Task: estimate the r²SCAN-D4/SMD//B3LYP-D4 with no outer waters and a literature proton hydration energy result for the [Fe(C₃H₂O₄)(H₂O)₄]⁺(aq)/[Fe(C₃H₂O₄)(H₂O)₄](aq) half-cell (ligand, in any protonation state: malonate) (remark: the same calculation in ωB97M-V/SMD missed its lab check; the method's mean absolute error on like measurements is 0.26 V).
Answer: standard reduction potential vs. SHE 0.22 V

Q: What does PBE0-D3(BJ)//ωB97X-D3(BJ) give for gaseous Ga(OH) (name: hydroxogallium) (remark: not checked against measurements)?
A: The vertical IP is 9.56 eV and the adiabatic ionization energy (AIE) is 9.49 eV.

Task: estimate the HSE06 (relaxed in HSE06) result for an interstitial O₂ molecule in a-InZnO with In:Zn = 5:1 (site: beside a void, form at q = 0: triplet O₂, metal bonds: none on either O) (remark: a learned potential made the glass; not checked against measurements, and a related check on crystals missed; one site in one model; includes a lasting rearrangement of the glass).
Answer: (0/−) charge transition level below the CBM 0.47 eV and (−/2−) charge transition level below the CBM 0.45 eV

Task: estimate the scalar-relativistic r²SCAN result for a neutral B atom interacting with a neutral Cd atom in vacuum (lowest-energy electronic state found).
Answer: energy of the next electron configuration found above the lowest at 2.2 Å separation 0.88 eV